{"formula": "monoclinic Ti2VMoC4", "sg": "P2/m", "xc": "LAK", "density of states within about 0.2 eV of the Fermi level [states/eV per atom]": 0.377}
{"formula": "tetragonal Zn2PS4", "sg": "I-42m", "case": "in the unit cell of Cu2PS4", "xc": "DFT-LDA", "density of states within about 0.2 eV of the Fermi level [states/eV per atom]": 0.471}
{"formula": "TiSeTe", "sg": "P-3m1", "xc": "rVV10", "density of states within about 0.2 eV of the Fermi level [states/eV per atom]": 0.428}
{"formula": "tetragonal Sr4PtAu", "sg": "P4/mmm", "xc": "PBEsol+SOC", "density of states within about 0.2 eV of the Fermi level [states/eV per atom]": 0.647}
{"formula": "orthorhombic Hf2CSi", "sg": "Pmn21", "xc": "rev-vdW-DF2", "density of states within about 0.2 eV of the Fermi level [states/eV per atom]": 0.432}
{"formula": "trigonal Li3ScBi2", "sg": "P-3m1", "xc": "GGA-PBEsol", "density of states within about 0.2 eV of the Fermi level [states/eV per atom]": 0.170, "shear modulus (Hill average) [GPa]": 29.34, "Young's modulus (Hill average) [GPa]": 71.65, "elastic constant C11 [GPa]": 89.09, "elastic constant C12 [GPa]": 19.68, "elastic constant C13 [GPa]": 24.72}
{"formula": "tetragonal Rh2ZnIn", "sg": "P4/mmm", "case": "-1% isotropic strain within the (110) plane", "xc": "mBEEF", "density of states within about 0.2 eV of the Fermi level [states/eV per atom]": 0.297, "mean Fermi velocity [10⁵ m/s]": 6.826, "energy relative to the unstrained cell [meV/atom]": 3.580, "mean in-plane stress, positive in tension [GPa]": -3.934}
{"formula": "rhombohedral Y2ZnPd3", "sg": "R-3m", "xc": "MS1", "density of states within about 0.2 eV of the Fermi level [states/eV per atom]": 0.492}
{"formula": "orthorhombic WRuAl2", "sg": "Ama2", "xc": "vdW-DF-cx", "remark": "doubtful", "density of states within about 0.2 eV of the Fermi level [states/eV per atom]": 0.566}
{"formula": "D022 VAl3", "sg": "I4/mmm", "xc": "GGA-PBEsol", "density of states within about 0.2 eV of the Fermi level [states/eV per atom]": 0.247, "mean Fermi velocity [10⁵ m/s]": 2.046}
{"formula": "hexagonal TiAs", "sg": "P-6m2", "case": "-3% isotropic strain within the (0001) plane", "xc": "LDA+SOC", "density of states within about 0.2 eV of the Fermi level [states/eV per atom]": 1.343, "largest spin moment on one atom [μB]": 0.280, "largest orbital moment on one atom, in size [μB]": 0.009}
{"formula": "cubic Sn3InO", "sg": "Pm-3m", "case": "(001) plane strained biaxially by +2%, remaining dimensions unchanged", "xc": "DFT-LDA", "density of states within about 0.2 eV of the Fermi level [states/eV per atom]": 0.387, "energy relative to the unstrained cell [meV/atom]": 8.036, "mean in-plane stress, positive in tension [GPa]": 2.951}
{"formula": "tetragonal Mg3Pt2Ag", "sg": "P4/mmm", "xc": "LDA (VWN)", "density of states within about 0.2 eV of the Fermi level [states/eV per atom]": 0.271}
{"formula": "orthorhombic SrPtZn2Ga", "sg": "Imm2", "xc": "HSE", "density of states within about 0.2 eV of the Fermi level [states/eV per atom]": 0.392, "shear modulus (Hill average) [GPa]": 22.64, "Young's modulus (Hill average) [GPa]": 60.66, "Poisson's ratio (Hill average)": 0.340, "longitudinal speed of sound in a polycrystal [km/s]": 3.469, "transverse speed of sound in a polycrystal [km/s]": 1.709}
{"formula": "orthorhombic Co3Al2Ge2", "sg": "Immm", "case": "(100) plane strained biaxially by +1%, remaining dimensions unchanged", "xc": "AM05", "density of states within about 0.2 eV of the Fermi level [states/eV per atom]": 0.484}
{"formula": "tetragonal W2IrRh", "sg": "P4/mmm", "xc": "DFT-LDA", "density of states within about 0.2 eV of the Fermi level [states/eV per atom]": 0.446, "mean Fermi velocity [10⁵ m/s]": 7.416}